Calculated properties

AuPt₃Ce₄ (#25), same cell size and shape as La₄Pt₃Au by DFT-LDA => calculated band gap 0.00 eV
NiCu₂SiSe₄ (#31) by PBEsol+DMFT => calculated band gap 0.00 eV